First-principles data

We ran LDA on CuNiCo4 (No. 156) and found that its calculated energy band gap is 0.00 eV.
We ran TPSSh on S (No. 15) (under biaxial strain of +0.75% in the (100) plane) and found that its calculated energy band gap is 2.95 eV. As measured, unstrained S (Fddd) has a band gap of 2.65 eV (direct).
When ZrHf2GeO8 (No. 121) is calculated with HSE06@PBE, the calculated energy band gap is 6.35 eV.
When C10H9BrClNO2 (No. 4) (pressurized to 8 GPa) is calculated with rev-vdW-DF2, the calculated energy band gap is 3.48 eV.